HfZr₆Rh₂ (C2/m) | r²SCAN | spectral width of the indefinite-permittivity range: 0.00 eV | mean imaginary part of the interband dielectric function from 800 to 2500 nm: 52
La4Sb2PTe (P2/m) | r2SCAN+rVV10 | elastic tensor component C44: 52.9 GPa | elastic tensor component C55: 52.9 GPa | elastic tensor component C66: 38.3 GPa | elastic tensor component C15: -21.7 GPa | elastic tensor component C25: 21.1 GPa | elastic tensor component C35: 0.3 GPa
Fr2Al2Sb2O7 (P-3m1) | r²SCAN | electric field gradient Vzz at Sb: -32.2 ×10²¹ V/m² | Sb quadrupolar asymmetry parameter ηQ: 0.00 | magnitude of the Sb quadrupole coupling constant: 423 MHz | highest zero-field quadrupole resonance frequency of the Sb nuclei: 127 MHz
MgPd6Si4 (P-6m2) | r²SCAN | Pd-4d N(EF) per eV per Pd atom: 0.17 | Si-3p N(EF) per eV per Si atom: 0.38
SrMgBi₂ (P4/nmm) | r2SCAN+rVV10 | L*: 63 | CIELAB a*: -1 | b*: -15 | C* (CIELAB color): 15
TiNbMoMn (F-43m) | r²SCAN | density of electronic states at εF: 1.06 per eV per atom
Y₂Cu₄AlGe₃ (P-4m2) | r²SCAN | number of electrons in occupied 4d states per Y atom: 2.2 | centre of gravity of the occupied Y 4d states with respect to the Fermi energy: -2.62 eV | number of electrons in occupied 3d states per Cu atom: 9.7 | centre of gravity of the occupied Cu 3d states with respect to the Fermi energy: -3.70 eV | number of electrons in occupied 3p states per Al atom: 2.4 | centre of gravity of the occupied Al 3p states with respect to the Fermi energy: -3.81 eV
Hf₂TaSn (P4/mmm) | r²SCAN | ratio of absorption cross-section to particle volume for a small sphere suspended in water at wavelengths of 400 to 700 nm: 12 μm²/μm³ | ratio of absorption cross-section to particle volume for a small sphere suspended in water at wavelengths of 700 to 1350 nm: 4.9 μm²/μm³
K₂Hg₂IrO₆ (C2/m) | r2SCAN shifted to the HSE06 gap | theoretical absorption edge offset above Eg: 0.02 eV | absorption threshold for vertical transitions at α = 10 μm⁻¹: 2.14 eV | direct contribution to the absorption coefficient at 589 nm: 0.00 per μm | ideal solar cell efficiency for a 0.5 μm thick absorber with direct absorption only: 17.3 %
LaAs5 (P21/m) | r²SCAN | me* (DOS): 0.69 m₀ | effective conduction band density of states (300 K): 1.4e+19 per cm³ | energy of the next conduction band above the lowest one: 0.24 eV | hole effective mass mp*: 0.66 m₀ | density of states effective mass of holes: 0.77 m₀ | effective density of states in the valence band at 300 K: 1.7e+19 per cm³
Sc₂CoPd (P4/mmm) | r²SCAN | ρλ along the worst axis: 15.3 ×10⁻¹⁶ Ω m² | degree of transport spin polarisation: 40 %
ZrPd6Cu (P4/mmm) | r²SCAN | ρλ along the worst axis: 14.9 ×10⁻¹⁶ Ω m²
La5Rh2Ag2 (Cmce) | r²SCAN | avg. Bader charge (La): 1.21 e | avg. Bader charge (Rh): -1.70 e | avg. Bader charge (Ag): -1.32 e
TiRh₃Al₂ (P4/mmm) | r²SCAN | electric field gradient Vzz at Ti: 1.38 ×10²¹ V/m² | Ti quadrupolar asymmetry parameter ηQ: 0.00 | magnitude of the Ti quadrupole coupling constant: 8.25 MHz | highest zero-field quadrupole resonance frequency of the Ti nuclei: 1.77 MHz | electric field gradient Vzz at Al: -0.36 ×10²¹ V/m² | Al quadrupolar asymmetry parameter ηQ: 0.00
FeRh₆Ir (Fm-3m) | r²SCAN | net magnetization: 0.0 Bohr magnetons per atom
ordered Hf₀.₅Ti₂.₅Fe₂ (P4/mmm) | r²SCAN | electric field gradient Vzz at Hf: 0.66 ×10²¹ V/m² | Hf quadrupolar asymmetry parameter ηQ: 0.00 | magnitude of the Hf quadrupole coupling constant: 53.4 MHz | highest zero-field quadrupole resonance frequency of the Hf nuclei: 11.4 MHz
Mg₄Cu₂Ga₃ (C2/m) | r²SCAN | λ_dip (reflectance): 630 nm | reflectivity at the bottom of the spectral dip: 65 %
Pt₆AuGa (P4/mmm) | r²SCAN | L*: 84 | CIELAB a*: -2 | b*: 5 | C* (CIELAB color): 5
Sc₆C₂AsSe₃ (C2/m) | r²SCAN | number of electrons in occupied 3d states per Sc atom: 1.8 | centre of gravity of the occupied Sc 3d states with respect to the Fermi energy: -3.19 eV | number of electrons in occupied 2p states per C atom: 3.6 | centre of gravity of the occupied C 2p states with respect to the Fermi energy: -2.35 eV | number of electrons in occupied 4s states per As atom: 1.5 | centre of gravity of the occupied As 4s states with respect to the Fermi energy: -11.41 eV
C18H16O4S2 (P-1) | r2SCAN+rVV10 | elastic tensor component C44: 7.0 GPa | elastic tensor component C55: 13.6 GPa | elastic tensor component C66: 5.8 GPa | elastic tensor component C14: -1.4 GPa | elastic tensor component C15: 5.9 GPa | elastic tensor component C16: -2.0 GPa
Mg₂InTaO₆ (R3) | HSE06 | theoretical band gap Eg: 5.5 eV
UAu₂Si₂ (P4/nmm) | r²SCAN | net magnetization: 0.0 Bohr magnetons per atom
NaYMgWO₆ (P2₁) | r2SCAN with spin–orbit coupling | valence-band spin-splitting energy: 17 meV | k-linear spin-splitting coefficient of the valence band: 0.10 eV Å | energy separation of the spin-split conduction bands: 27 meV | coefficient α of the linear-in-k spin splitting in the conduction band: 0.17 eV Å
Bi₃CrO₇ (C222₁) | r2SCAN+U | CBM effective mass: 1.50 m₀